DFT results

Ba$_2$Zn$_2$OSe$_2$F$_2$ [I4/mmm, No. 139] by PBEsol => electron effective mass m* 0.33 m0